{"formula": "GaP", "case": "cadmium-hydrogen pair (Cd_Ga–Hᵢ), charge 0, atom: Cd with 1 H at 1.99 Å and 3 P at 2.44 Å, part of the defect", "xc": "HSE06 ΔSCF on r2SCAN geometries", "remark": "such values missed their lab check, which had only other elements; one k-point can split like atoms by about 0.3 eV", "Cd 3d binding energy minus that of cadmium substituting for gallium in charge state -1 [eV]": 0.96}
{"formula": "InP", "case": "cadmium-hydrogen pair (Cd_In–Hᵢ), charge 0, atom: Cd with 1 H at 2.14 Å and 3 P at 2.48 Å, part of the defect", "xc": "PBEsol ΔSCF on r2SCAN geometries", "remark": "such values missed their lab check, which had only other elements; one k-point can split like atoms by about 0.3 eV", "Cd 3d binding energy minus that of cadmium substituting for indium in charge state -1 [eV]": 0.79}